DFT results

## tetragonal Ca3PdAg2 (space group P4/mmm), neutral silver vacancy defect, 24-atom cell
LAK results
density of states within about 0.4 eV of the Fermi level: 0.540 states/eV per atom

## tetragonal CrAu12Ag3 (space group P4/mmm), silver-site copper (site 2 of 2), 1 in 6
GGA-PBEsol results
density of states within about 0.4 eV of the Fermi level: 0.360 states/eV per atom
spin polarisation near the Fermi level: 11.54 %
net spin moment of the cell: 8.348 μB
largest spin moment on one atom: 3.697 μB

## monoclinic La2Fe2CSi2 (space group C2/m)
OFR2 results
density of states within about 0.4 eV of the Fermi level: 0.536 states/eV per atom

## K2NiF4-type Sr2RuO4
r2SCAN+rVV10 results
density of states within about 0.4 eV of the Fermi level: 0.455 states/eV per atom

## rhombohedral InBiO2 (space group R-3m)
OFR2 results
density of states within about 0.4 eV of the Fermi level: 0.137 states/eV per atom

## trigonal Ti3NiS6 (space group P-31c), nickel-site tin, 1 in 4
GFN1-xTB (tight binding) results
density of states within about 0.4 eV of the Fermi level: 2.030 states/eV per atom

## hexagonal Co3Si (space group P63/mmc), cobalt-site cadmium, 1 in 18
HISS results
density of states within about 0.4 eV of the Fermi level: 0.333 states/eV per atom

## HfZr5N5 (space group P-1), Sn substituting for Zr (site 3 of 3), 1 in 15
TM results
density of states within about 0.4 eV of the Fermi level: 0.386 states/eV per atom